Calculated properties

* Zr3Pt2AuAl3 in P31m, neutral Au-on-Zr antisite, 54-atom cell, from the pure elements: BLYP (remark: doubtful: it includes the strain energy of another functional's geometry) energy of formation 1.21 eV